First-principles data

PbGePBr (space group Pmn21), +1% biaxial strain in the (010) plane / rev-vdW-DF2 / lattice constant a 3.909 Å / lattice constant b 11.38 Å / lattice constant c 4.665 Å / density 6.255 g/cm³ / mean distance to the nearest neighbour 2.656 Å / shortest distance from P to its first shell of neighbours 2.392 Å